Within DFT-r2SCAN, Mn guest atoms at the symmetric (10-12)[1-210] tilt boundary of hcp Ru (on Ru sites, solute coverage 1.46 atoms/nm²) is found to have a shortest Mn-Ru contact of 2.51 Å, a Bader-analysis charge state of the manganese solute (negative = electrons gained) of 0.64 e and a GB expansion along the plane normal, referenced to the clean GB of -0.03 Å. Within DFT-r2SCAN, the Σ3 (111) symmetric tilt grain boundary about the [1-10] axis in CsCl-type RuAl, with Mn substituting for Al (solute coverage of 6.49 nm⁻²) (remark: the solute's site lies off the boundary plane) is found to have a shortest Mn-Ru contact of 2.55 Å, a shortest Mn-Al contact of 3.05 Å, a Bader-analysis charge state of the manganese solute (negative = electrons gained) of 0.72 e, a GB expansion along the plane normal, referenced to the clean GB of -0.03 Å and a m_Mn, magnetic moment of the Mn solute of 3.24 μ_B.